Q: What does LAK give for GeSn (space group R3̄m) (remark: doubtful)?
A: The density of states within about 0.2 eV of the Fermi level is 0.011 states/eV per atom.

Q: What does DFT-PBEsol give for Co₂IrTi (space group P4/mmm) ((110)-plane biaxial strain: -1%)?
A: The density of states within about 0.2 eV of the Fermi level is 1.028 states/eV per atom, the mean Fermi velocity is 3.205 10⁵ m/s, the energy relative to the unstrained cell is 4.482 meV/atom and the mean in-plane stress, positive in tension is -5.624 GPa.

Q: What does DFT-PBE give for BrSbSr (space group Fmmm) (in the BaSbBr lattice)?
A: The density of states within about 0.2 eV of the Fermi level is 0.701 states/eV per atom.

Task: estimate the DFT (LDA) result for AlAs₂I₂V (space group Cm) (uniaxially strained by -4.5% along [010], zero transverse strain).
Answer: density of states within about 0.2 eV of the Fermi level 0.514 states/eV per atom and largest spin moment on one atom 0.000 μB